{"formula": "Mo3Se4Te2", "sg": "P3m1", "xc": "TM", "calculated band gap [eV]": 0.5}
{"formula": "CdSn3Zn2O6", "sg": "Cmm2", "case": "in the MgSn3Zn2O6 lattice", "xc": "r2SCAN+D3(BJ)", "mean distance to the nearest neighbour [Å]": 2.064, "mean distance from the Cd site to its 4 nearest neighbours [Å]": 2.237}
{"formula": "Ti4CoO8", "sg": "C2/m", "xc": "HSE", "calculated band gap [eV]": 0.0}
{"formula": "NbWSe4", "sg": "Pm", "xc": "rVV10", "bulk modulus [GPa]": 49}